Computed values

According to ωB97X-D3(BJ), the formation of RuH(SiHCl₂)(CO)₃ from Ru(CO)₃ and SiH₂Cl₂ by gas-phase oxidative addition has a Si···H distance for the cleaved bond in the product of 2.72 angstrom, a residual Si···H Mayer bond order in the product after cleavage of that bond of 0.00, a r_Ru–Si (new bond, product geometry) of 2.27 angstrom, a Mayer bond order of the new Ru-Si bond in the product of 1.06, a r_Ru–H (new bond, product geometry) of 1.64 angstrom and a Mayer bond order of the new Ru-H bond in the product of 0.81. According to B3LYP-D4/C-PCM, the second intermediate in the aqueous cleavage of the Si-H bond of SiH2(GeH3)-H (a cluster model of SiGe) by OH⁻ (3 further explicit waters, etchant at 1 mol/L, associative path; at this point: with the bond broken and a new group on the center) has a Si–H(leaving group) distance of 3.436 angstrom, a silicon–oxygen distance in the new bond of 1.652 angstrom and an angle subtended at the central atom by the added group and the leaving group of 37 deg. According to ωB97X-D3(BJ), the gas-phase oxidative addition Rh(acac) + SiH2Cl2 → RhH(SiHCl2)(acac) (acac: acetylacetonate) has a bond distance d(Si–H) (reactant 2, reacting bond) of 1.47 angstrom, a BO_Mayer(Si–H) of the reacting bond in reactant 2 of 0.94 and a Hirshfeld charge at the Si center of the second reactant of 0.35 e. At the B3LYP-D4/C-PCM level, the second transition state in the aqueous cleavage of the Si-H bond of SiH2(GeH3)-H (a cluster model of SiGe) by HF (3 further explicit waters, etchant at 1 mol/L, associative path; at this point: Si-H breaks and H transfer) shows a Si–H(leaving group) distance of 1.746 angstrom and a magnitude of the imaginary wavenumber of 992 cm-1. According to PBE0-D3(BJ), gaseous SiH2(OMe2) has a d(Si-H), centre to ligand of 1.534 angstrom, a d(Si-O), centre to ligand of 1.991 angstrom, an intrinsic atomic orbital charge on the central Si of 0.08 e and a Bader charge of the central Si atom of 1.40 e. According to ωB97X-D3(BJ), gaseous SiHClI⁺ (singlet, cation of: chloroiodosilyl radical) has a silicon–hydrogen distance of 1.465 angstrom, a silicon–chlorine distance of 1.955 angstrom, a silicon–iodine distance of 2.291 angstrom, a bond angle ∠(Cl–Si–H) of 116 deg, a bond angle ∠(Cl–Si–I) of 122 deg and a bond angle ∠(H–Si–I) of 122 deg. According to ωB97X-D3(BJ), the transition state of the gas-phase insertion SiH2(CH3)2 + SiH2 → CH3SiH(CH3)SiH3 (singlet path, step 2 of 2) has a Si–H distance (bond broken in the reaction) of 1.65 angstrom, a silicon-hydrogen bond order from Mayer analysis for the bond that the reaction breaks of 0.48, a Si–Si distance (bond formed in the reaction) of 2.49 angstrom, a MBO(Si–Si) for the bond made in the reaction of 0.59, a r_Si–H (bond formed during the reaction) of 1.68 angstrom and a bond order (Mayer) of the Si–H bond formed on going from reactants to products of 0.47. At the B3LYP-D4/C-PCM level, the first transition state in the aqueous oxidation of the Si-H bond of Si(OSiH3)3-H (a cluster model of silicon's native oxide) by H2O2 (3 further explicit waters, etchant at 1 mol/L, multistep oxidation; at this point: Si-O forms and 2 H transfers) shows a Si–H(leaving group) distance of 1.485 angstrom, a magnitude of the imaginary wavenumber of 457 cm-1, a Si-O distance (forming bond) of 1.848 angstrom and an angle between the forming bond and the leaving-group bond of 80 deg. According to ωB97X-D3(BJ), the transition state of the gas-phase reaction RuO4 + SiH(OSiH3)3 → RuH(O)3(OSi(OSiH3)3) (singlet path; second reactant: a molecular model of a hydride; surface modeled: silica) has a r_Si–H (breaking bond) of 1.62 angstrom, a MBO(Si–H) for the breaking bond of 0.46, a Ru-H distance (forming bond) of 1.86 angstrom, a Mayer bond index for the forming Ru-H bond of 0.42, a Si-O distance (forming bond) of 1.88 angstrom and a Mayer bond index for the forming Si-O bond of 0.63. At the ωB97X-D3(BJ) level, gaseous SiH3(NH2) (name: aminosilane) shows a Si–H interatomic distance (central atom to ligand) of 1.483 angstrom, a silicon–nitrogen distance of 1.724 angstrom, a narrowest H–Si–H angle of 107 deg, a widest H–Si–H angle of 111 deg, a minimum bond angle θ(H–Si–N) of 108 deg and a maximum H–Si–N valence angle of 116 deg. According to B3LYP-D4/C-PCM, the second transition state in the aqueous oxidation of the Si-H bond of Si(OSiH3)(SiH3)2-H (a cluster model of silicon's native oxide) by peracetic acid (3 further explicit waters, etchant at 1 mol/L, multistep oxidation; at this point: H-O forms, Si-H breaks, O-O breaks and H transfer) has a Si–H(leaving group) distance of 1.590 angstrom and a magnitude of the imaginary wavenumber of 463 cm-1. According to ωB97X-D3(BJ), the gas-phase insertion SiH(N(CH3)2)3 + SiH2 → CH3N(CH3)Si(N(CH3)2)(SiH3)N(CH3)CH3 has a length of the reacting Si–H bond in the first reactant of 1.49 angstrom, a Si–H Mayer bond order in the first reactant (reacting bond) of 0.97 and a net charge on the Si atom in reactant 1 by Hirshfeld partitioning of 0.41 e. According to ωB97X-D3(BJ), the gas-phase oxidative addition MoCp(CO)(NO) + SiH4 → MoH(SiH3)Cp(CO)(NO) has a bond distance d(Si–H) (reactant 2, reacting bond) of 1.48 angstrom, a BO_Mayer(Si–H) of the reacting bond in reactant 2 of 0.96 and a Hirshfeld charge at the Si center of the second reactant of 0.29 e. At the ωB97X-D3(BJ) level, the reactant complex of the gas-phase oxidative addition IrCp + SiH2Cl2 → IrH(SiHCl2)Cp (triplet) shows a Si–H distance (bond broken in the reaction) of 1.48 angstrom, a silicon-hydrogen bond order from Mayer analysis for the bond that the reaction breaks of 0.91, a r_Ir–Si (bond formed during the reaction) of 2.55 angstrom, a bond order (Mayer) of the Ir–Si bond formed on going from reactants to products of 0.56, a r_Ir–H (bond formed during the reaction) of 2.93 angstrom and a bond order (Mayer) of the Ir–H bond formed on going from reactants to products of 0.03. According to B3LYP-D4/C-PCM, the second transition state in the aqueous oxidation of the Si-H bond of Si(OH)2F-H by H2O2 (3 further explicit waters, etchant at 1 mol/L, multistep oxidation; at this point: H-O forms, Si-H breaks, O-O breaks and 2 H transfers) has a Si–H(leaving group) distance of 1.538 angstrom and a magnitude of the imaginary wavenumber of 551 cm-1. At the ωB97X-D3(BJ) level, the transition state of the gas-phase ligand exchange WH2Cp2 + SiH2Cl2 → WHCp2Cl + SiH3Cl (singlet path) shows a Si-H distance (forming bond) of 1.49 angstrom and a Mayer bond index for the forming Si-H bond of 0.69. According to ωB97X-D3(BJ), the TS for the homogeneous vapor-phase exchange of ligands that converts SiH(CH₃)₃ and Zn(C₂H₅)₂ into Si(CH₂CH₃)(CH₃)₃ and ZnH(C₂H₅) (singlet path) has a r_Si–H (breaking bond) of 1.80 angstrom, a MBO(Si–H) for the breaking bond of 0.33, a r_Zn–C (breaking bond) of 2.15 angstrom, a MBO(Zn–C) for the breaking bond of 0.45, a Si-C distance (forming bond) of 2.30 angstrom and a Mayer bond index for the forming Si-C bond of 0.51. At the ωB97X-D3(BJ) level, gaseous SiHF2Cl (name: chlorodifluorosilane) shows a silicon–hydrogen distance of 1.462 angstrom, a Si–F interatomic distance (central atom to ligand) of 1.582 angstrom, a silicon–chlorine distance of 2.018 angstrom, a bond angle ∠(Cl–Si–F) of 109 deg, a bond angle ∠(Cl–Si–H) of 112 deg and an angle F-Si-F of 108 deg. According to B3LYP-D4/C-PCM, water-solvated Si(SiH₃)₂(OH)-H (before any attack on the bond shown by the dash) has a Si–H(leaving group) distance of 1.486 angstrom. According to B3LYP-D4/C-PCM, the first intermediate in the aqueous cleavage of the Si-H bond of Si(SiH3)3-H (a cluster model of silicon) by OH⁻ with N(CH3)4⁺ (3 further explicit waters, etchant at 1 mol/L, its parts already together, associative path; at this point: adduct) has a Si–H(leaving group) distance of 1.491 angstrom, a silicon–oxygen distance in the new bond of 1.841 angstrom and an angle subtended at the central atom by the added group and the leaving group of 88 deg. At the B3LYP-D4/C-PCM level, the first intermediate in the aqueous cleavage of the Si-H bond of Si(OSiH3)3-H (a cluster model of silicon's native oxide) by H2F3⁻ (3 further explicit waters, etchant at 1 mol/L, associative path; at this point: adduct) shows a Si–H(leaving group) distance of 1.473 angstrom, a silicon–fluorine distance in the new bond of 1.780 angstrom and an angle subtended at the central atom by the added group and the leaving group of 88 deg. At the ωB97X-D3(BJ) level, gaseous SiH2(SiMe3) (name: dihydrido(trimethylsilyl)silicon) shows a Si–H interatomic distance (central atom to ligand) of 1.493 angstrom, a d(Si–Si) of 2.326 angstrom, a H-Si-H angle (at the central atom) of 108 degrees and a H-Si-Si angle (at the central atom) of 115 degrees. According to B3LYP-D4/C-PCM, aqueous Si(GeH3)3-H (before any attack on the bond shown by the dash) has a Si–H(leaving group) distance of 1.490 angstrom. According to B3LYP-D4/C-PCM, the second intermediate in the aqueous cleavage of the Si-H bond of Si(GeH3)2F-H (a cluster model of SiGe) by HF2⁻ (3 further explicit waters, etchant at 1 mol/L, associative path; at this point: adduct) has a Si–H(leaving group) distance of 1.519 angstrom.